Relaxed structures from a DFT study of N on P's site at the P core of the 90° Shockley partial in InP (F-43m)

They can include metastable forms and reference structures, such as a clean host or a free molecule. Learned potentials proposed many of the starting structures, and made any amorphous part.

The defect in the dipole's cell (In288NP287, charge -2), relaxed in r2SCAN:
576
Lattice="20.4103 -20.5032 0.021 22.9027 20.5032 -0.0398 0 0 16.707" pbc="T T T"
P 21.216 -17.526 0.025
In 23.611 -16.666 0.021
P 16.278 -14.096 0.024
In 18.694 -13.242 0.018
P 11.417 -10.677 0.028
P 18.671 -10.678 0.009
In 8.946 -6.377 0.023
P 8.847 -3.82 0.023
In 3.953 -2.987 0.02
In 39.98 -2.978 0.032
P 39.607 -0.432 0.021
In 1.099 0.42 0.026
In 8.185 0.401 0.041
P 36.876 2.953 0.018
In 39.282 3.841 -0.001
P 31.899 6.333 0.025
P 24.606 6.412 -0.017
P 17.439 6.455 -0.007
In 27.034 7.244 -0.009
In 34.316 7.236 0.003
In 19.831 7.294 -0.017
P 19.832 9.845 -0.004
P 27.054 9.81 -0.008
In 15.022 10.677 0.021
In 22.23 10.698 -0.013
In 29.477 10.662 0.011
P 29.438 13.229 -0.007
P 22.169 13.254 -0.008
In 17.337 14.104 0.021
In 24.576 14.1 -0.013
P 24.443 16.656 -0.019
P 37.607 -3.849 0.074
In 33.013 -2.798 0.097
N 32.949 -0.706 0.075
P 3.528 -0.448 0.081
In 37.136 0.378 0.084
In 31.908 3.744 0.063
P 14.962 13.225 0.077
In 14.549 0.596 0.19
In 12.059 0.594 1.46
P 12.75 -3.724 1.93
In 32.975 0.207 1.943
In 12.667 -6.304 2.034
In 29.644 -3.017 2.046
P 30.312 -0.542 2.021
P 22.979 -0.427 2.04
In 25.447 0.421 1.961
P 11.429 3.038 2.01
P 25.734 2.978 2.04
In 28.207 3.781 2.039
In 6.756 3.893 2.036
In 13.79 3.947 2.038
In 9.068 7.286 2.022
P 17.622 -17.505 2.121
In 20.027 -16.653 2.116
P 19.913 -14.095 2.103
P 27.085 -14.064 2.064
In 15.038 -13.26 2.115
In 22.317 -13.244 2.095
P 15.039 -10.679 2.101
P 22.283 -10.686 2.087
P 29.45 -10.677 2.063
In 31.859 -9.873 2.072
In 10.213 -9.779 2.123
In 17.464 -9.82 2.099
In 24.683 -9.821 2.082
P 17.516 -7.252 2.099
P 24.718 -7.268 2.075
P 31.831 -7.341 2.067
P 10.227 -7.188 2.109
In 19.944 -6.399 2.086
In 27.121 -6.417 2.067
P 27.239 -3.867 2.053
P 5.216 -3.826 2.119
P 20.103 -3.839 2.087
In 22.534 -2.964 2.062
In 7.639 -2.922 2.149
In 15.278 -2.928 2.054
P 15.91 -0.442 2.11
P 35.823 -0.423 2.145
In 4.779 0.424 2.144
In 18.284 0.43 2.093
In 40.832 0.441 2.076
P 33.139 2.797 2.141
P 4.393 2.972 2.083
P 18.511 2.988 2.07
In 35.588 3.734 2.106
In 20.906 3.858 2.066
P 35.525 6.332 2.087
P 21.005 6.416 2.072
P 28.258 6.361 2.067
P 13.841 6.48 2.069
In 30.7 7.192 2.129
In 16.24 7.287 2.078
In 23.409 7.277 2.07
P 16.232 9.833 2.095
P 23.433 9.838 2.077
P 30.711 9.787 2.096
In 18.622 10.689 2.082
In 25.847 10.688 2.078
P 18.561 13.238 2.089
P 25.805 13.252 2.078
In 20.949 14.099 2.081
In 28.222 14.115 2.083
P 20.814 16.652 2.075
In 23.203 17.509 2.067
P 22.835 20.057 2.068
In 34.159 -6.351 2.16
In 36.393 -2.919 2.151
P 34.03 -3.798 2.251
P 7.235 -0.382 2.259
P 12.32 -0.422 3.853
In 28.967 0.366 3.964
P 30.637 -4.064 4.138
P 23.694 -3.843 4.149
In 26.108 -2.981 4.131
In 11.64 -2.887 4.089
P 26.527 -0.447 4.091
In 21.806 0.436 4.149
In 37.213 0.434 4.078
P 14.927 2.974 4.11
P 22.097 2.99 4.146
P 7.878 3.101 4.146
In 17.314 3.841 4.148
In 24.524 3.847 4.126
In 10.269 3.938 4.11
P 24.621 6.413 4.148
P 10.259 6.48 4.112
In 27.047 7.26 4.146
P 21.227 -17.521 4.203
In 23.626 -16.666 4.196
P 16.292 -14.087 4.198
P 23.507 -14.11 4.184
In 25.902 -13.254 4.17
In 18.706 -13.238 4.191
P 11.417 -10.695 4.203
P 18.681 -10.678 4.182
P 25.853 -10.703 4.167
In 28.251 -9.87 4.156
In 13.828 -9.775 4.18
In 21.093 -9.825 4.175
P 21.14 -7.267 4.169
P 28.245 -7.333 4.158
P 13.855 -7.187 4.156
In 30.656 -6.573 4.167
In 16.306 -6.365 4.182
In 23.547 -6.397 4.159
In 9.024 -6.247 4.199
P 37.659 -3.86 4.175
P 16.429 -3.801 4.185
P 9.061 -3.638 4.206
In 3.927 -2.998 4.197
In 18.899 -2.961 4.166
P 3.535 -0.453 4.189
P 19.369 -0.429 4.219
P 39.665 -0.422 4.161
In 1.126 0.428 4.176
In 14.718 0.401 4.186
P 29.39 2.907 4.15
P 36.887 2.99 4.195
In 39.299 3.855 4.17
P 31.909 6.236 4.208
P 17.405 6.401 4.162
In 34.305 7.213 4.175
In 12.655 7.3 4.155
In 19.801 7.262 4.158
P 12.637 9.837 4.155
P 19.817 9.818 4.164
P 27.08 9.835 4.159
In 15.028 10.686 4.17
In 22.215 10.681 4.164
In 29.506 10.711 4.17
P 14.978 13.232 4.184
P 22.16 13.238 4.166
P 29.505 13.298 4.163
In 17.359 14.096 4.171
In 24.564 14.089 4.164
P 24.426 16.645 4.158
In 19.61 17.534 4.158
In 31.914 3.595 4.264
In 32.9 -3.027 4.444
In 8.357 0.581 4.388
P 32.264 -0.576 5.081
In 10.845 0.584 5.652
P 30.208 -0.65 5.947
P 29.448 -10.683 6.248
In 27.108 -6.448 6.246
P 27.188 -3.9 6.238
P 20.103 -3.845 6.243
In 29.588 -3.126 6.212
In 22.53 -2.972 6.234
P 36.199 -0.475 6.215
P 22.968 -0.436 6.232
In 25.389 0.448 6.184
In 40.869 0.442 6.233
P 11.435 3.033 6.173
P 18.487 2.985 6.24
P 25.708 2.997 6.224
In 20.897 3.845 6.229
In 28.161 3.831 6.202
In 13.825 3.86 6.213
P 13.836 6.416 6.224
P 20.999 6.407 6.243
P 28.244 6.396 6.24
In 9.067 7.275 6.213
In 16.224 7.273 6.245
In 23.407 7.264 6.236
P 23.428 9.825 6.249
In 18.619 10.67 6.25
In 25.843 10.672 6.246
P 18.567 13.221 6.247
P 25.794 13.234 6.249
In 28.211 14.091 6.246
P 20.82 16.652 6.246
In 23.21 17.515 6.25
P 22.887 20.07 6.245
P 17.615 -17.509 6.304
In 20.025 -16.659 6.295
P 19.909 -14.1 6.284
P 27.083 -14.071 6.273
In 22.315 -13.25 6.274
In 15.069 -13.226 6.283
P 15.051 -10.656 6.266
P 22.278 -10.691 6.267
In 31.852 -9.87 6.272
In 10.213 -9.78 6.285
In 17.476 -9.814 6.268
In 24.677 -9.829 6.252
P 17.526 -7.253 6.256
P 24.704 -7.277 6.252
P 31.845 -7.336 6.275
P 10.225 -7.189 6.285
In 34.232 -6.498 6.33
In 19.95 -6.4 6.254
In 12.664 -6.304 6.267
P 5.194 -3.856 6.275
P 12.736 -3.718 6.271
In 36.512 -3.021 6.281
In 7.605 -2.93 6.272
In 15.244 -2.911 6.295
P 6.989 -0.44 6.322
In 4.618 0.417 6.314
In 18.126 0.438 6.292
P 4.381 2.976 6.271
In 35.654 3.831 6.298
In 6.755 3.881 6.262
P 35.56 6.399 6.271
In 30.692 7.209 6.258
P 16.222 9.825 6.254
P 30.707 9.799 6.256
In 20.953 14.097 6.254
P 34.19 -3.966 6.413
P 15.664 -0.375 6.409
P 33.252 2.892 6.414
In 33.857 0.383 6.792
P 10.572 -0.44 8.031
In 29.118 0.414 8.115
P 26.622 -0.434 8.226
In 25.895 -13.205 8.346
P 25.871 -10.657 8.343
In 28.276 -9.822 8.334
P 21.13 -7.263 8.349
P 28.3 -7.271 8.336
P 13.888 -7.232 8.332
In 16.328 -6.396 8.349
In 23.541 -6.398 8.339
P 30.784 -3.879 8.332
P 16.48 -3.841 8.34
P 23.684 -3.839 8.329
In 18.926 -2.981 8.337
In 26.094 -2.96 8.311
In 11.263 -2.909 8.264
P 39.76 -0.451 8.346
P 19.37 -0.447 8.329
In 21.779 0.444 8.301
In 37.363 0.394 8.271
P 7.934 2.974 8.328
P 22.079 2.994 8.324
P 29.398 2.961 8.28
P 15.007 3.107 8.325
In 10.294 3.887 8.273
In 17.38 3.914 8.332
In 24.504 3.857 8.311
P 10.254 6.434 8.293
P 24.604 6.416 8.331
P 17.435 6.46 8.336
In 12.655 7.246 8.313
In 19.83 7.292 8.334
In 27.032 7.25 8.333
P 12.645 9.784 8.32
P 19.828 9.844 8.344
P 27.052 9.815 8.342
In 22.229 10.693 8.34
In 29.478 10.656 8.348
P 22.168 13.249 8.345
P 29.436 13.226 8.341
In 17.38 14.037 8.348
In 24.576 14.095 8.341
P 24.445 16.652 8.338
In 19.63 17.495 8.349
P 21.223 -17.524 8.387
In 23.617 -16.662 8.378
P 16.28 -14.091 8.379
P 23.512 -14.102 8.364
In 18.698 -13.24 8.372
P 11.413 -10.673 8.383
P 18.672 -10.677 8.362
In 13.837 -9.804 8.36
In 21.086 -9.824 8.354
In 8.944 -6.376 8.375
In 30.704 -6.437 8.353
P 37.685 -3.923 8.364
P 8.844 -3.819 8.377
In 3.955 -2.992 8.377
P 3.545 -0.451 8.445
In 1.125 0.424 8.404
In 8.181 0.398 8.396
P 36.887 2.936 8.382
In 31.881 3.763 8.415
In 39.293 3.85 8.36
P 31.887 6.347 8.373
In 34.308 7.241 8.355
In 15.037 10.633 8.36
P 14.997 13.174 8.403
In 14.552 0.594 8.543
In 33.193 -3.092 8.576
P 33.948 -0.637 9.242
In 12.061 0.591 9.813
P 35.983 -0.628 10.183
P 12.75 -3.722 10.283
P 29.996 -0.503 10.287
In 25.383 0.442 10.312
P 27.081 -14.07 10.419
In 22.315 -13.246 10.45
P 22.28 -10.688 10.44
P 29.443 -10.692 10.418
In 31.855 -9.911 10.423
In 24.68 -9.825 10.434
P 31.837 -7.38 10.422
P 24.711 -7.271 10.425
In 19.935 -6.405 10.438
In 27.114 -6.425 10.417
In 12.667 -6.302 10.388
P 27.214 -3.869 10.396
P 20.087 -3.843 10.437
In 22.513 -2.967 10.412
In 29.616 -3.047 10.404
In 15.279 -2.927 10.409
P 22.939 -0.427 10.391
In 18.29 0.432 10.449
P 4.393 2.968 10.44
P 11.43 3.034 10.363
P 18.511 2.993 10.422
P 25.713 2.989 10.393
In 35.535 3.7 10.45
In 28.177 3.807 10.396
In 6.755 3.887 10.391
In 13.791 3.941 10.392
In 20.908 3.859 10.422
P 35.503 6.307 10.436
P 21.003 6.419 10.428
P 28.246 6.379 10.42
P 13.842 6.473 10.422
In 9.064 7.273 10.376
In 16.244 7.274 10.433
In 23.41 7.275 10.426
P 23.429 9.837 10.434
P 30.705 9.805 10.446
In 18.626 10.673 10.441
In 25.845 10.685 10.434
P 25.801 13.249 10.436
In 20.955 14.087 10.441
In 28.221 14.11 10.436
P 20.824 16.641 10.443
In 23.211 17.504 10.429
P 22.839 20.052 10.439
P 17.624 -17.51 10.481
In 20.031 -16.655 10.475
P 19.91 -14.098 10.459
In 15.022 -13.276 10.467
P 15.03 -10.692 10.455
In 10.212 -9.773 10.476
In 17.456 -9.829 10.452
P 17.509 -7.26 10.451
P 10.226 -7.183 10.462
In 34.22 -6.558 10.544
P 5.213 -3.83 10.478
In 36.506 -3.141 10.472
In 7.637 -2.925 10.506
P 15.915 -0.44 10.464
In 4.779 0.421 10.514
In 40.841 0.441 10.461
In 30.683 7.218 10.471
P 16.235 9.817 10.453
P 18.567 13.222 10.453
P 7.235 -0.385 10.618
P 33.021 2.877 10.563
P 34.162 -4.031 10.692
In 32.305 0.403 10.889
P 12.325 -0.422 12.207
In 28.817 0.407 12.349
In 11.642 -2.887 12.444
P 16.269 -14.113 12.55
P 23.502 -14.115 12.538
In 18.687 -13.256 12.545
In 25.897 -13.26 12.525
P 18.669 -10.693 12.535
P 25.845 -10.71 12.52
In 28.242 -9.883 12.51
In 13.828 -9.776 12.534
In 21.082 -9.836 12.528
P 21.128 -7.277 12.52
P 28.231 -7.346 12.506
P 13.855 -7.188 12.509
In 30.646 -6.611 12.512
In 16.305 -6.367 12.536
In 23.534 -6.406 12.51
P 30.618 -4.099 12.47
P 23.668 -3.851 12.497
P 16.429 -3.802 12.54
In 18.898 -2.961 12.524
In 26.075 -2.99 12.478
P 26.427 -0.445 12.452
P 39.542 -0.44 12.471
In 14.723 0.401 12.541
In 21.809 0.436 12.523
In 37.048 0.406 12.469
P 29.357 2.928 12.508
P 14.928 2.974 12.466
P 22.095 2.989 12.505
P 36.838 2.959 12.528
P 7.879 3.096 12.5
In 17.316 3.84 12.505
In 24.521 3.844 12.495
In 39.272 3.825 12.516
In 10.269 3.931 12.463
P 17.405 6.401 12.523
P 24.62 6.411 12.508
P 10.257 6.472 12.465
In 34.306 7.219 12.53
In 12.654 7.284 12.51
In 19.801 7.263 12.518
In 27.046 7.258 12.515
P 12.637 9.819 12.511
P 19.813 9.821 12.533
P 27.079 9.833 12.517
In 22.214 10.68 12.525
In 29.502 10.716 12.527
P 22.155 13.239 12.535
P 29.505 13.301 12.518
In 24.561 14.088 12.524
P 24.419 16.644 12.527
In 19.611 17.524 12.522
P 21.227 -17.527 12.561
In 23.625 -16.67 12.552
P 11.416 -10.691 12.555
In 9.025 -6.246 12.554
P 37.674 -3.894 12.59
P 9.062 -3.638 12.561
In 3.923 -3.001 12.558
P 3.52 -0.457 12.554
P 19.371 -0.43 12.579
In 1.106 0.42 12.557
P 31.879 6.326 12.583
In 15.04 10.628 12.553
P 15.003 13.162 12.608
In 17.369 14.059 12.55
In 32.913 -3.152 12.746
In 8.361 0.577 12.744
In 31.859 3.735 12.67
P 32.204 -0.673 13.269
In 10.849 0.583 14.007
P 30.176 -0.671 14.216
In 29.558 -3.158 14.545
P 11.437 3.033 14.528
P 17.594 -17.521 14.647
In 20.009 -16.672 14.643
P 19.896 -14.111 14.635
P 27.081 -14.075 14.626
In 22.303 -13.259 14.627
In 15.056 -13.243 14.639
P 15.045 -10.669 14.618
P 22.268 -10.7 14.619
P 29.443 -10.69 14.601
In 31.848 -9.879 14.622
In 10.215 -9.778 14.642
In 17.47 -9.822 14.622
In 24.667 -9.837 14.605
P 17.524 -7.259 14.609
P 24.69 -7.285 14.601
P 31.827 -7.349 14.626
P 10.227 -7.188 14.638
In 27.093 -6.456 14.596
In 19.948 -6.405 14.61
In 12.666 -6.304 14.621
P 5.196 -3.857 14.632
P 27.157 -3.908 14.574
P 20.105 -3.848 14.599
P 12.739 -3.718 14.625
In 22.533 -2.976 14.599
In 7.606 -2.93 14.627
P 36.072 -0.484 14.621
P 22.978 -0.44 14.606
In 25.405 0.438 14.608
In 40.734 0.418 14.598
P 4.383 2.974 14.625
P 18.488 2.984 14.598
P 25.706 2.99 14.594
In 20.898 3.843 14.59
In 28.161 3.81 14.598
In 6.756 3.879 14.615
In 13.826 3.86 14.569
P 13.836 6.416 14.583
P 21 6.405 14.601
P 28.244 6.383 14.609
P 35.546 6.372 14.618
In 9.065 7.27 14.566
In 16.226 7.265 14.614
In 23.408 7.262 14.596
P 16.227 9.815 14.646
P 23.429 9.824 14.607
P 30.701 9.821 14.622
In 18.616 10.682 14.623
In 25.844 10.67 14.606
P 18.555 13.235 14.648
P 25.796 13.232 14.606
In 20.942 14.108 14.62
In 28.212 14.091 14.603
P 20.796 16.666 14.627
In 23.189 17.523 14.613
P 22.796 20.071 14.597
In 34.201 -6.48 14.701
In 36.455 -3.02 14.659
In 15.247 -2.911 14.651
P 6.99 -0.441 14.677
In 4.62 0.415 14.667
In 18.13 0.436 14.653
P 33.204 2.849 14.737
In 35.6 3.793 14.653
In 30.674 7.241 14.652
P 34.13 -3.947 14.793
P 15.666 -0.374 14.766
In 33.659 0.29 15.108
P 10.575 -0.44 16.385
In 11.265 -2.909 16.617
P 26.73 -0.446 16.6
In 29.323 0.329 16.571
P 29.436 2.913 16.645
In 10.296 3.893 16.627
P 10.256 6.439 16.648
P 23.506 -14.107 16.715
In 25.889 -13.212 16.699
P 25.86 -10.666 16.695
In 13.839 -9.805 16.712
In 21.086 -9.824 16.708
In 28.264 -9.834 16.686
P 21.134 -7.263 16.703
P 28.272 -7.29 16.684
P 13.891 -7.232 16.685
In 16.331 -6.396 16.703
In 23.546 -6.397 16.696
In 30.668 -6.45 16.699
P 30.718 -3.92 16.656
P 16.484 -3.841 16.695
P 23.702 -3.838 16.687
In 18.932 -2.983 16.695
In 26.119 -2.955 16.677
P 19.376 -0.449 16.688
In 21.788 0.438 16.672
P 7.936 2.977 16.681
P 22.081 2.99 16.682
P 15.006 3.108 16.682
In 17.38 3.911 16.691
In 24.507 3.853 16.68
In 12.656 7.258 16.669
P 12.642 9.798 16.678
